Calculated properties

Q: What does PBEsol give for La$_6$In$_2$C (Fm-3m) (P = 6 GPa)?
A: The N(E) within ~0.2 eV of E$_F$ is 0.823 states/eV per atom.

Q: What does PET-MAD-S 1.6 (machine-learned potential) give for Sr$_2$Zn$_4$Ga$_3$Sn (P-4m2)?
A: The elastic tensor component C$_{44}$ is 32.22 GPa, the ν$_{VRH}$ is 0.262, the polycrystalline longitudinal sound velocity is 3.971 km/s, the shear sound speed (polycrystalline) is 2.254 km/s and the Θ$_D$ (elastic) is 270.3 K.

Task: estimate the PET-MAD-S 1.6 (machine-learned potential) result for Al4NP2As (P3m1).
Answer: minimum optical phonon frequency ω$_{min}$ at the Γ point (imaginary modes negative) 77.76 cm-1

Q: What does rev-vdW-DF2 give for Se$_3$Te$_2$ (Cc) ((001) in-plane biaxial strain of +3.6%)?
A: The longest Se bond length in the first coordination shell is 2.640 Å and the ε$_⊥$ (normal to the (001) plane) is -1.311 %.

Task: estimate the PET-OMAD-S+D3(BJ) (machine-learned potential) result for Zr$_4$IrRh$_3$As$_4$ (P-43m) (remark: without LO-TO splitting).
Answer: maximum zone-center phonon frequency (no LO-TO splitting) 256 cm-1

Q: What does r2SCAN+rVV10 give for Ti$_4$PtS$_{10}$ (C2/m)?
A: The density is 4.058 g/cm3, the ⟨d$_{NN}$⟩ is 2.410 Å, the unit-cell edge length a is 29.27 Å, the lattice constant b is 3.448 Å, the c is 5.736 Å and the lattice angle β of the conventional cell is 90.57 deg.

Task: estimate the HSE06 result for ZnCuAg3 (Cm).
Answer: N(E) within ~0.4 eV of E$_F$ 0.227 states/eV per atom

Task: estimate the PBEsol result for L12 PuAl$_3$ (remark: not the ground state).
Answer: volume per atom 19 Å^3/atom

Q: What does r²SCAN give for Ta$_3$Ir$_3$Cu$_4$ (P3m1)?
A: The density is 15.62 g/cm3, the ⟨d$_{NN}$⟩ is 2.705 Å, the unit-cell edge length a is 2.754 Å, the c is 22.23 Å and the ⟨d$_{NN}$⟩ (Ir site, 12-fold coordination) is 2.729 Å.

Task: estimate the r²SCAN result for Cs2PdH6 (Fm-3m).
Answer: effective mass of electrons 0.95 mₑ

Task: estimate the HSE06 result for AgAlTiSe$_4$ (I-4) (keeping the AgAlSnSe$_4$ lattice).
Answer: calculated min. direct gap 2.350 eV and m$_h$* (harmonic average over directions) 1.116 mₑ

Q: What does PET-MAD-S 1.6 (machine-learned potential) give for KGeP (P6$_3$mc)?
A: The minimum optical phonon frequency ω$_{min}$ at the Γ point (imaginary modes negative) is 60.36 cm-1.

Task: estimate the LDA result for Sr$_2$OTe (P4/nmm).
Answer: effective mass of electrons 0.33 mₑ

Q: What does HSE12 give for LiNbIrAl (F-43m)?
A: The effective mass of electrons is 0.29 mₑ.

Task: estimate the HSE06 result for CS$_2$ (carbon disulfide) (P4$_2$/mnm) (remark: doubtful).
Answer: effective mass of electrons 1.05 mₑ

Q: What does HSE06+D3 give for alpha-nitrogen (Pa-3) (P = 1 GPa) (remark: doubtful: the pseudopotential, basis or grid may have caused an error)?
A: The effective mass of electrons is 1.37 mₑ.